formula	symmetry	functional	result
OsC2O2I2	P-1	r2SCAN+rVV10	magnetic moment per atom 0.0 μB per atom
tetragonal Sc₃AsSe	#129	GGA-PBEsol	modulus of elasticity in shear 54 GPa; modulus of elasticity 135 GPa